1. Co substituting for Al at the Σ3 (112)[1-10] symmetric tilt grain boundary in CsCl-type RhAl, one solute atom per 0.87 nm²: r²SCAN (remark: not checked against measurements) segregation energy from a substitutional site in bulk RhAl (negative if bound) (most stable site) -0.22 eV